{"formula": "ZnTiN2", "sg": "I-42d", "case": "+4.5% biaxial strain in the (001) plane, other dimensions held", "xc": "HSE", "computed smallest valence-to-conduction band gap at the same k-point [eV]": 3.627}
{"formula": "hexagonal diamond Si", "sg": "P6_3/mmc, #194", "case": "uniaxial strain ∥ [0001]: -0.5%", "xc": "GGA-PBEsol", "computed smallest valence-to-conduction band gap at the same k-point [eV]": 0.914, "experiment": "unstrained Si (phase not stated): smallest direct gap 3.4 eV (4.2 K, at Γ point)"}
{"formula": "tetragonal Mg2AgInS4", "sg": "I-42m, #121", "xc": "HSE", "computed smallest valence-to-conduction band gap at the same k-point [eV]": 2.843}
{"formula": "zinc-blende CdS", "case": "+1% [001] uniaxial strain, lateral dimensions fixed", "xc": "GGA-PBEsol", "computed smallest valence-to-conduction band gap at the same k-point [eV]": 0.984, "experiment": "unstrained CdS (sphalerite, F-43m): band gap 2.42 eV (298 K)"}
{"formula": "orthorhombic YAlO3", "sg": "Imma, #74", "case": "uniaxial strain ∥ [100]: -2%", "xc": "DD-r²SCANH+SOC", "computed smallest valence-to-conduction band gap at the same k-point [eV]": 7.243}
{"formula": "MgZnSn2Sb4", "sg": "I-4", "case": "at 4.5 GPa", "xc": "HSE", "computed smallest valence-to-conduction band gap at the same k-point [eV]": 1.050}
{"formula": "monoclinic PdAs2", "sg": "C2/c, #15", "xc": "GGA-PBEsol", "computed smallest valence-to-conduction band gap at the same k-point [eV]": 0.446}
{"formula": "monoclinic Ca2LaTaO6", "sg": "C2/m, #12", "case": "[100], [010] shear strain component = +2.25%", "xc": "r²SCAN", "computed smallest valence-to-conduction band gap at the same k-point [eV]": 4.155}
{"formula": "tetragonal Ca3PbS4", "sg": "P4/mmm, #123", "case": "4 GPa", "xc": "DD-RSH-CAM", "computed smallest valence-to-conduction band gap at the same k-point [eV]": 1.675}
{"formula": "orthorhombic Mg2GaPN4", "sg": "Pmn2_1, #31", "case": "(001) biaxial strain, ε = -0.8%", "xc": "HSE", "computed smallest valence-to-conduction band gap at the same k-point [eV]": 4.160}
{"formula": "rhombohedral Ag3AuTeSe", "sg": "R3, #146", "case": "+1.6% biaxial strain in (0001), no Poisson relaxation", "xc": "revTPSS", "computed smallest valence-to-conduction band gap at the same k-point [eV]": 0.765}
{"formula": "SrC2", "sg": "C2/m", "xc": "GW (G0W0@r²SCAN)", "computed smallest valence-to-conduction band gap at the same k-point [eV]": 4.750}
{"formula": "tetragonal PbHg4Se2Te3", "sg": "I-4m2, #119", "xc": "HSE", "computed smallest valence-to-conduction band gap at the same k-point [eV]": 0.496, "hole eff. mass (directional harmonic avg.) [m_0]": 0.153}
{"formula": "rhombohedral RbIF6", "sg": "R-3m, #166", "xc": "HSE", "computed smallest valence-to-conduction band gap at the same k-point [eV]": 5.272}
{"formula": "beta-Bi2Ti4O11", "case": "+1% [010] uniaxial strain, lateral dimensions fixed", "xc": "HSE12", "computed smallest valence-to-conduction band gap at the same k-point [eV]": 4.435}
{"formula": "monoclinic Ga4SiO8", "sg": "C2/m, #12", "case": "(001) biaxial strain, ε = +4.5%", "xc": "HSE", "computed smallest valence-to-conduction band gap at the same k-point [eV]": 3.890}